DFT results

Crystal, Symmetry, Case, Theory, Remark, Result
"Mn/Ir(111) (single adatom, B step, triangular microfacet)", -, -, transition-state theory on PBEsol with r2SCAN+rVV10's prefactor, the same calculation in r2SCAN+rVV10 missed its lab check on barriers, per-path rate constant for hopping along the foot of the step at 25 °C 39000 s⁻¹; per-path rate constant for hopping along the foot of the step at 100 °C 1.4e+06 s⁻¹; per-path rate constant for hopping along the foot of the step at 250 °C 8.2e+07 s⁻¹; per-path rate constant for hopping along the foot of the step at 400 °C 7.8e+08 s⁻¹
clean GaAs(110), -, "etch step *GaBr + HBr(g) → *GaBr-Br + H (on 1 As), where Br is shared with Ga (HBr splitting its H-Br bond; once the site has reacted with 1 HBr), A_cell = 1.35 nm²", HSE06-D3(BJ)//r2SCAN+rVV10, not checked against measurements, E_ads of the reactant (negative if bound) -0.80 eV; ΔE_rxn from isolated reactants to product -0.49 eV
α-cristobalite SiO2(101) slab with single (Q3) silanols at a coverage of 4.9 nm⁻², -, "surface O atom (bonded to H and Si, and to In of the adsorbate; level with the adsorbate-free surface's top heavy atom) beside the adsorbed product of the step O-InEt2* + O3 → O-InEt(OOOEt)* (earlier: InEt3 binds at O-H and loses Et as C2H6), adsorbed at an areal density of 0.61/nm²", r2SCAN ΔSCF on r2SCAN+rVV10 geometries, "its lab check passed, but had no case like this; the product may have lower forms", "O 1s core ionization energy (relative to the vacuum level of the surface with no adsorbate, calibrated using one experimental peak) 539.28 eV; O 1s binding energy shift relative to the substrate peak 1.31 eV; initial-state part of BE(O 1s) − BE(substrate O 1s) 1.16 eV; core-hole screening contribution to the O 1s BE shift relative to the substrate signal 0.15 eV"
amorphous In-Zn oxide (In:Zn = 5:1), -, "O atom (bonded to 3 In; 3.14 Å from the defect) at interstitial H (charge -1; as a hydroxyl; nearest metals Zn at 2.4 Å, In at 2.6 Å, In at 2.9 Å, In at 3.0 Å and In at 3.0 Å)", LAK on r2SCAN geometries, "such values missed their lab check; a learned potential made the glass; the structure isn't a minimum in HSE06; it may ionize in a larger cell; metals trap two of the electrons, and in HSE06 such forms are almost never as stable as charge +1; includes a lasting rearrangement of the glass", electric quadrupole coupling constant C_Q of the O-17 nucleus 4.87 MHz
Ga7AlAs8, F-43m, "Si on As's site, an ordered alloy, on the 16e site with 4 Ga neighbours at a mean 2.46 Å, with the pure elements as reservoirs", r2SCAN with HSE06 band edges, not checked against measurements, E_form (E_F at midgap) 1.19 eV; stable charge state q at midgap E_F -1 e
the second transition state in the aqueous cleavage of the Ge-Ge bond of Ge(GeH3)3-GeH3 (a cluster model of germanium) by F⁻ with NH4⁺, -, "3 further explicit waters, etchant at 1 mol/L, its parts already together, direct path with no adduct; at this point: H transfer", B3LYP-D4/C-PCM, -, Ge–Ge distance to the leaving group 3.878 angstrom; modulus of the imaginary frequency ω_i 1458 cm-1
tetragonal ordered Mg0.5Zn0.5Se, No. 115, "Sb dopant on a Mg site, atomically ordered alloy", r2SCAN+rVV10 with HSE06 band edges, the host's gap may be too narrow, double donor level (2+/+) above E_v 0.59 eV; double donor level (2+/+) below E_c 2.36 eV; donor level (+/0) above E_v 2.08 eV; donor ionization energy (+/0) 0.86 eV; acceptor ionization energy (0/-) 2.75 eV; acceptor level (0/-) below E_c 0.19 eV
monoclinic HfO2, -, "complex of a Mg dopant on a Hf site and a Nb dopant on a Hf site, charge -2, spin 1/2, about C1 symmetry, nucleus: Nb with 7 O at 1.92 to 2.31 Å, part of the defect and with the most spin", r2SCAN on HSE06 geometries, "transition-metal guests' couplings missed their lab check; much of the isotropic part may be the PAW potential's error; the PAW potential put a test molecule's isotropic part far off; the orbital term is left out, and may be large; in a test radical the isotropic part was over 25% off the all-electron value", isotropic HFCC of niobium-93 -271 MHz